First-principles data

DFT-PBE gives a (110)-oriented film of rhodium aluminide (about 8 Å thick, with zirconium in place of the outermost aluminum) a density of states within about 0.2 eV of the Fermi level of 0.614 states/eV per atom.